Task: estimate the GGA-PBE result for germanium.
Answer: energy difference ΔE with respect to the P43212 phase -135.9 meV atom⁻¹